First-principles data

scalar-relativistic ωB97M-V run on an isolated pair of neutral Ni and Cs atoms, lowest electronic state found, classical scattering by the repulsive part of the potential, by centre-of-mass energy (remark: not checked against measurements) finished: momentum-transfer cross section (at 100 eV) = 4.27 Å², momentum-transfer cross section (at 300 eV) = 2.77 Å², momentum-transfer cross section (at 1000 eV) = 1.57 Å², momentum-transfer cross section (at 3000 eV) = 0.828 Å²
scalar-relativistic MP2 run on an isolated pair of neutral Br and Hg atoms, lowest electronic state found, classical scattering by the repulsive part of the potential, by centre-of-mass energy (remark: not checked against measurements) finished: momentum-transfer cross section (at 100 eV) = 5.10 Å², momentum-transfer cross section (at 300 eV) = 3.32 Å², momentum-transfer cross section (at 1000 eV) = 1.90 Å², momentum-transfer cross section (at 3000 eV) = 1.04 Å²
scalar-relativistic ωB97M-V run on an isolated pair of neutral P and Pd atoms, lowest electronic state found, classical scattering by the repulsive part of the potential, by centre-of-mass energy (remark: not checked against measurements) finished: momentum-transfer cross section (at 100 eV) = 3.62 Å², momentum-transfer cross section (at 300 eV) = 2.30 Å², momentum-transfer cross section (at 1000 eV) = 1.19 Å², momentum-transfer cross section (at 3000 eV) = 0.575 Å²
scalar-relativistic LDA run on single gas-phase pair of neutral K and Cr atoms, collision treated classically, repulsive wall only, lowest state found, as a function of relative translational energy (remark: not checked against measurements) finished: momentum-transfer cross section (at 100 eV) = 3.20 Å², momentum-transfer cross section (at 300 eV) = 1.85 Å², momentum-transfer cross section (at 1000 eV) = 0.953 Å², momentum-transfer cross section (at 3000 eV) = 0.445 Å²
scalar-relativistic r2SCAN run on an isolated pair of neutral Ne and K atoms, lowest electronic state found, classical scattering by the repulsive part of the potential, by centre-of-mass energy (remark: not checked against measurements) finished: momentum-transfer cross section (at 100 eV) = 2.61 Å², momentum-transfer cross section (at 300 eV) = 1.38 Å², momentum-transfer cross section (at 1000 eV) = 0.642 Å², momentum-transfer cross section (at 3000 eV) = 0.257 Å²
scalar-relativistic PBE0 run on single gas-phase pair of neutral Ge and Pt atoms, collision treated classically, repulsive wall only, lowest state found, as a function of relative translational energy (remark: not checked against measurements) finished: momentum-transfer cross section (at 100 eV) = 4.64 Å², momentum-transfer cross section (at 300 eV) = 3.06 Å², momentum-transfer cross section (at 1000 eV) = 1.73 Å², momentum-transfer cross section (at 3000 eV) = 0.968 Å²
scalar-relativistic PBE0 run on single gas-phase pair of neutral Mn and Os atoms, collision treated classically, repulsive wall only, lowest state found, as a function of relative translational energy (remark: not checked against measurements) finished: momentum-transfer cross section (at 100 eV) = 3.91 Å², momentum-transfer cross section (at 300 eV) = 2.62 Å², momentum-transfer cross section (at 1000 eV) = 1.54 Å², momentum-transfer cross section (at 3000 eV) = 0.856 Å²
scalar-relativistic r2SCAN run on single gas-phase pair of neutral Ba and Tl atoms, collision treated classically, repulsive wall only, lowest state found, as a function of relative translational energy (remark: not checked against measurements) finished: momentum-transfer cross section (at 100 eV) = 6.31 Å², momentum-transfer cross section (at 300 eV) = 4.05 Å², momentum-transfer cross section (at 1000 eV) = 2.36 Å², momentum-transfer cross section (at 3000 eV) = 1.32 Å²
scalar-relativistic PBE0 run on single gas-phase pair of neutral Be and Ne atoms, collision treated classically, repulsive wall only, lowest state found, as a function of relative translational energy (remark: not checked against measurements) finished: momentum-transfer cross section (at 100 eV) = 1.24 Å², momentum-transfer cross section (at 300 eV) = 0.606 Å², momentum-transfer cross section (at 1000 eV) = 0.199 Å², momentum-transfer cross section (at 3000 eV) = 0.0627 Å²
scalar-relativistic LDA run on single gas-phase pair of neutral Y and I atoms, collision treated classically, repulsive wall only, lowest state found, as a function of relative translational energy (remark: not checked against measurements) finished: momentum-transfer cross section (at 100 eV) = 5.79 Å², momentum-transfer cross section (at 300 eV) = 3.52 Å², momentum-transfer cross section (at 1000 eV) = 1.89 Å², momentum-transfer cross section (at 3000 eV) = 1.01 Å²
scalar-relativistic r2SCAN run on an isolated pair of neutral Pd and Tl atoms, lowest electronic state found, classical scattering by the repulsive part of the potential, by centre-of-mass energy (remark: not checked against measurements) finished: momentum-transfer cross section (at 100 eV) = 5.70 Å², momentum-transfer cross section (at 300 eV) = 3.73 Å², momentum-transfer cross section (at 1000 eV) = 2.15 Å², momentum-transfer cross section (at 3000 eV) = 1.21 Å²
scalar-relativistic r2SCAN run on single gas-phase pair of neutral V and Rb atoms, collision treated classically, repulsive wall only, lowest state found, as a function of relative translational energy (remark: not checked against measurements) finished: momentum-transfer cross section (at 100 eV) = 4.10 Å², momentum-transfer cross section (at 300 eV) = 2.48 Å², momentum-transfer cross section (at 1000 eV) = 1.29 Å², momentum-transfer cross section (at 3000 eV) = 0.627 Å²
scalar-relativistic ωB97M-V run on single gas-phase pair of neutral Ru and Ag atoms, collision treated classically, repulsive wall only, lowest state found, as a function of relative translational energy (remark: not checked against measurements) finished: momentum-transfer cross section (at 100 eV) = 4.89 Å², momentum-transfer cross section (at 300 eV) = 3.14 Å², momentum-transfer cross section (at 1000 eV) = 1.82 Å², momentum-transfer cross section (at 3000 eV) = 1.01 Å²
scalar-relativistic PBE0 run on single gas-phase pair of neutral Se and Sn atoms, collision treated classically, repulsive wall only, lowest state found, as a function of relative translational energy (remark: not checked against measurements) finished: momentum-transfer cross section (at 100 eV) = 4.76 Å², momentum-transfer cross section (at 300 eV) = 3.04 Å², momentum-transfer cross section (at 1000 eV) = 1.71 Å², momentum-transfer cross section (at 3000 eV) = 0.893 Å²
scalar-relativistic CCSD(T) run on single gas-phase pair of neutral Rb and Nb atoms, collision treated classically, repulsive wall only, lowest state found, as a function of relative translational energy (remark: not checked against measurements; less sure, as one determinant describes the pair poorly) finished: momentum-transfer cross section (at 100 eV) = 5.01 Å², momentum-transfer cross section (at 300 eV) = 3.10 Å², momentum-transfer cross section (at 1000 eV) = 1.63 Å², momentum-transfer cross section (at 3000 eV) = 0.847 Å²
scalar-relativistic MP2 run on single gas-phase pair of neutral Te and Pb atoms, collision treated classically, repulsive wall only, lowest state found, as a function of relative translational energy (remark: not checked against measurements) finished: momentum-transfer cross section (at 100 eV) = 6.05 Å², momentum-transfer cross section (at 300 eV) = 4.02 Å²
scalar-relativistic Hartree-Fock run on an isolated pair of neutral Ar and As atoms, lowest electronic state found, classical scattering by the repulsive part of the potential, by centre-of-mass energy (remark: not checked against measurements) finished: momentum-transfer cross section (at 100 eV) = 3.94 Å², momentum-transfer cross section (at 300 eV) = 2.25 Å², momentum-transfer cross section (at 1000 eV) = 1.09 Å², momentum-transfer cross section (at 3000 eV) = 0.527 Å²
scalar-relativistic ωB97M-V run on single gas-phase pair of neutral O and Rh atoms, collision treated classically, repulsive wall only, lowest state found, as a function of relative translational energy (remark: not checked against measurements) finished: momentum-transfer cross section (at 100 eV) = 2.51 Å², momentum-transfer cross section (at 300 eV) = 1.56 Å², momentum-transfer cross section (at 1000 eV) = 0.816 Å², momentum-transfer cross section (at 3000 eV) = 0.373 Å²
scalar-relativistic CCSD(T) run on single gas-phase pair of neutral F and Ru atoms, collision treated classically, repulsive wall only, lowest state found, as a function of relative translational energy (remark: not checked against measurements) finished: momentum-transfer cross section (at 100 eV) = 2.71 Å², momentum-transfer cross section (at 300 eV) = 1.64 Å², momentum-transfer cross section (at 1000 eV) = 0.860 Å², momentum-transfer cross section (at 3000 eV) = 0.399 Å²
scalar-relativistic r2SCAN run on single gas-phase pair of neutral Kr and Pb atoms, collision treated classically, repulsive wall only, lowest state found, as a function of relative translational energy (remark: not checked against measurements) finished: momentum-transfer cross section (at 100 eV) = 5.63 Å², momentum-transfer cross section (at 300 eV) = 3.53 Å², momentum-transfer cross section (at 1000 eV) = 1.99 Å², momentum-transfer cross section (at 3000 eV) = 1.08 Å²
scalar-relativistic ωB97M-V run on an isolated pair of neutral Na and Co atoms, lowest electronic state found, classical scattering by the repulsive part of the potential, by centre-of-mass energy (remark: not checked against measurements) finished: momentum-transfer cross section (at 100 eV) = 2.69 Å², momentum-transfer cross section (at 300 eV) = 1.52 Å², momentum-transfer cross section (at 1000 eV) = 0.714 Å², momentum-transfer cross section (at 3000 eV) = 0.331 Å²
scalar-relativistic MP2 run on an isolated pair of neutral Ir and Tl atoms, lowest electronic state found, classical scattering by the repulsive part of the potential, by centre-of-mass energy (remark: not checked against measurements; less sure, as one determinant describes the pair poorly) finished: momentum-transfer cross section (at 100 eV) = 5.92 Å², momentum-transfer cross section (at 300 eV) = 3.97 Å²
scalar-relativistic LDA run on single gas-phase pair of neutral H and Co atoms, collision treated classically, repulsive wall only, lowest state found, as a function of relative translational energy (remark: not checked against measurements) finished: momentum-transfer cross section (at 100 eV) = 0.721 Å², momentum-transfer cross section (at 300 eV) = 0.344 Å², momentum-transfer cross section (at 1000 eV) = 0.122 Å², momentum-transfer cross section (at 3000 eV) = 0.0357 Å²
scalar-relativistic PBE0 run on isolated neutral Ge–Ge atom pair, collision treated classically, repulsive wall only, lowest state found, as a function of relative translational energy (remark: not checked against measurements) finished: momentum-transfer cross section (at 100 eV) = 3.68 Å², momentum-transfer cross section (at 300 eV) = 2.34 Å², momentum-transfer cross section (at 1000 eV) = 1.32 Å², momentum-transfer cross section (at 3000 eV) = 0.678 Å²